According to r²SCAN+rVV10, R-3m Sb2Te3(0001) on R-3m B(10-11) has a closest atomic contact across the interface of 2.29 Å and an interface dipole potential step ΔV of -0.691 eV.
At the r²SCAN+rVV10 level, an orthorhombic LaOS (110)/rhombohedral KTbS₂ (0001) stack, lattice match 2 shows an ideal work of separation of 0.823 J/m², a closest atomic contact across the interface of 2.56 Å and an interface dipole potential step ΔV of 1.94 eV.